[GGA-PBEsol] Na2PbI4 (sodium lead iodide) in Cmmm, orthorhombic, Sb substitutional on Pb, 1 out of 4 (remark: doubtful): net spin moment of the cell = 0.333 μB, largest spin moment on one atom = 0.154 μB